| Compound | Symmetry | Theory | Result |
|---|---|---|---|
| ZrTiCSe | P-6m2 | r²SCAN | quadrupole coupling size (Ti) 4.28 MHz; highest NQR line (Ti) 0.917 MHz; field gradient Vzz (C) 0.35 ×10²¹ V/m²; field gradient's asymmetry (C) 0.00 |
| RaSiAs<sub>2</sub> | I-42d | r2SCAN+rVV10 | energy of formation -0.74 eV/atom |